Computed values

Q: What does r2SCAN+rVV10 give for At4 Ge1 Li2 (C2/m)?
A: The atomic volume is 33.4 Å³/atom.